First-principles data

At the r2SCAN+rVV10 level, Mn2NbS6 (manganese niobium sulfide) [C2/m] shows an elastic stiffness C11 of 39.4 GPa, an elastic stiffness C12 of 19.9 GPa, an elastic stiffness C13 of 43.7 GPa, an elastic stiffness C22 of 148 GPa, an elastic stiffness C23 of 21.7 GPa and an elastic stiffness C33 of 68.5 GPa.